Computed values

| compound | space group | case | theory | scalar surface stress ½ Tr f (positive if tensile) [N/m] |
|---|---|---|---|---|
| Sr₂GeF₈ | C2/m | (010)-oriented surface, terminated by 2 F over Sr₂GeF₄ | DFT (r2SCAN) | 0.4 |
| CsHg5Cl11 | C2/m | (010) surface, ending in 2 Cl over 2 Hg | r2SCAN+rVV10 | 0.1 |
| Os₄NdB₄ | P4₂/n | (100)-oriented surface, terminated by half a plane of Nd over Os | DFT (r2SCAN) | 0.2 |
| CoMnB₃ | Cmcm | (131)-oriented surface, terminated by CoB₃ over Mn | DFT (r2SCAN) | 4.4 |
| AgBS2 | C2/c | (11-1) surface, ending in S over B | r2SCAN+rVV10 | 0.1 |
| Pd₂Ni₃ | R3̄m | (101̄1)-oriented surface, terminated by half a plane of Ni over Pd, Ni and Ni | DFT (r2SCAN) | 1.1 |
| In₄Ir₄Sr₃ | I4̄3m | (110)-oriented surface, terminated by half a plane of Sr over In | DFT (r2SCAN) | 1.1 |
| Ca3Ge2As4 | P21/c | (010) surface, ending in Ca2As2 over Ge | DFT (r2SCAN) | 0.7 |
| In₅Th₃ | Cmcm | (110)-oriented surface, terminated by In over In and 2 Th | DFT (r2SCAN) | 0.6 |
| sulvanite-type NbCu₃Se₄ | - | (110)-oriented surface, terminated by half a plane of Cu₂Se₂ over CuNbSe₂ | DFT (r2SCAN) | 0.1 |
| RuYO₃ | Pnma | (100)-oriented surface, terminated by 2 O over Y | DFT (r2SCAN) | 0.8 |
| PtSe | P4₂/mmc | (102)-oriented surface, terminated by half a plane of Pt over PtSe₂ | DFT (r2SCAN) | 0.1 |
| monoclinic MoGd₂O₆ | - | (100)-oriented surface, terminated by O over O and Gd | DFT (r2SCAN) | -0.6 |
| ZrMn6GaSn5 | P-6m2 | (0001) surface, ending in half a plane of Sn over Sn | DFT (r2SCAN) | 1.4 |
| GaCo₄Mn₂Si | R3̄m | (0001)-oriented surface, terminated by half a plane of Ga over Co | DFT (r2SCAN) | 1.2 |
| Bi₂GeS₄ | Pnma | (001)-oriented surface, terminated by 2 S over Ge | r2SCAN+rVV10 | 0.5 |